First-principles data

formula, space group, system, method, result
niobium arsenide, I4_1md, "(110) slab, 7.3 Å slab", DFT-PBEsol, mean distance to the nearest neighbour 2.535 Å; distance between the film's outermost nuclei 6.347 Å; shortest distance between two atoms 2.462 Å
Li2MgO8P2Pb, P-3, "O-site N (2-fold site), 12.5% N-doped", DFT-PBE, lattice constant a 5.056 Å; lattice constant c 7.182 Å; mean distance from the doped site to its nearest neighbour 1.660 Å; change in volume per atom 2.214 %